tetragonal Ir₄Ce₂LiSi₃ in P-4m2, recoil-free γ-ray resonance absorption by iridium-193 / r²SCAN / average isomer shift relative to Ir metal: 0.87 mm/s
orthorhombic Sn₇Ir₂Ru in Fmm2, recoil-free γ-ray resonance absorption by iridium-193 / r²SCAN / average isomer shift relative to Ir metal: -0.74 mm/s
MnIr2 in Pnma, 193Ir Mössbauer spectrum / r²SCAN / average isomer shift relative to Ir metal: 0.47 mm/s
Y2Ir5GaB2 in P4/mbm, 193Ir Mössbauer spectrum / r²SCAN / average isomer shift relative to Ir metal: -0.24 mm/s
rhombohedral AlIr₄Mg₃Y₁₆ in R3m, recoil-free γ-ray resonance absorption by iridium-193 / r²SCAN / average isomer shift relative to Ir metal: 2.63 mm/s
tetragonal Al₄Ir₃NiLa₂ in P-4m2, recoil-free γ-ray resonance absorption by iridium-193 / r²SCAN / average isomer shift relative to Ir metal: 1.50 mm/s
hexagonal Ir₂Y in P6₃/mmc, recoil-free γ-ray resonance absorption by iridium-193 / r²SCAN / average isomer shift relative to Ir metal: 1.07 mm/s
CrIr5P in P4/mmm, 193Ir Mössbauer spectrum / r²SCAN / average isomer shift relative to Ir metal: 0.05 mm/s
Ti4Ir3Zn in Fmmm, 193Ir Mössbauer spectrum / r²SCAN / average isomer shift relative to Ir metal: 1.55 mm/s
tetragonal Ir₅La₂P₂ in P4/mmm, recoil-free γ-ray resonance absorption by iridium-193 / r²SCAN / average isomer shift relative to Ir metal: -0.17 mm/s
orthorhombic Al₆PtIr₅ in Cmmm, recoil-free γ-ray resonance absorption by iridium-193 / r²SCAN / average isomer shift relative to Ir metal: -0.36 mm/s
tetragonal Ir₁₂CoMn₃ in P4/mmm, recoil-free γ-ray resonance absorption by iridium-193 / r²SCAN / average isomer shift relative to Ir metal: 0.45 mm/s
monoclinic Sn₂In₂Ir₃ in C2/m, recoil-free γ-ray resonance absorption by iridium-193 / r²SCAN / average isomer shift relative to Ir metal: -0.51 mm/s
CaIr12B6 in R-3m, 193Ir Mössbauer spectrum / r²SCAN / average isomer shift relative to Ir metal: -0.33 mm/s
orthorhombic AlGa₅Ir₆ in Immm, recoil-free γ-ray resonance absorption by iridium-193 / r²SCAN / average isomer shift relative to Ir metal: -1.18 mm/s
tetragonal Ir₃Ni₄ in I4/mmm, recoil-free γ-ray resonance absorption by iridium-193 / r²SCAN / average isomer shift relative to Ir metal: 0.46 mm/s